Simulation summary

With PBE, we obtain for PbRuO3 (space group Pm-3m) (remark: doubtful) a net magnetic moment of 0.33 μB/atom.
Calculations on delafossite CuCrO2 (at the lattice parameters of PdCrO2) with PBE yield a net magnetic moment of 0.75 μB/atom.
Calculations on Li2FeOF3 (space group P41) with r2SCAN yield a net magnetic moment of 0.00 μB/atom.
With revPBE, we obtain for hcp Ni (space group P63/mmc) (+3% biaxial strain in the (0001) plane, other dimensions held) a net magnetic moment of 0.67 μB/atom. In the lab, unstrained Ni (Fm-3m) shows a saturation moment per atom of 0.6 μB (bulk value).